## CuRuHfSi2 (space group I-4m2, tetragonal)
r2SCAN+rVV10 results
formation energy: -0.57 eV/atom

## PdSnTe3S (space group Cm, monoclinic)
PET-OMat-S (machine-learned potential) results
remark: doubtful: it includes the strain energy of another functional's geometry
formation energy: -0.15 eV/atom

## GaAu2MgBa (space group I-4m2, tetragonal)
MS-PBEl results
formation energy: -0.65 eV/atom

## PbTiS2Se2 (space group P3m1)
LDA results
formation energy: -0.61 eV/atom